Computed values

Compound; Theory; Remark; Distance to the closest Zn atom at the transition state for the easiest surface hop [Å]; Adatom height at the transition state of the easiest hop, relative to the clean surface's outermost atom [Å]; Bader charge at the saddle point of the lowest-barrier hop [e]; abs(ms) of the adatom from Hirshfeld partitioning, saddle point of the lowest-barrier hop [μ_B]
a single Ru adatom on two layers of pseudomorphic Zn on Cu(111); r2SCAN+rVV10; "functionals disagree on its spin; the added element's arrangement is assumed"; 2.44; 1.71; -0.12; 2.19